* Ti3O (P312), r2SCAN structure: DFT (r2SCAN) resistivity–mean free path product for transport along a, constant-λ approximation 44.3 ×10⁻¹⁶ Ω m², ρ₀λ product along c (constant mean free path approximation) 25.5 ×10⁻¹⁶ Ω m², ρλ (constant λ, from direction-averaged σ) 35.5 ×10⁻¹⁶ Ω m²
* a Si dangling bond (backed by two Ge and one Si) near the interface of HfO2/SiO2 on Si0.75Ge0.25(001) strained to Si, 0.6 Å into the Si0.75Ge0.25 from interface 4, the lower (001) face of Si0.75Ge0.25 against SiO2, total charge 0, reaction: Si• + HCl → Si-Cl + H: r²SCAN+rVV10 (remark: one path at one site in one model; a route with other bond changes is lower; the released atom ends up bonded, not free; not checked against measurements) barrier for the forward reaction 0.38 eV, energy of the transition state relative to the final state 0.82 eV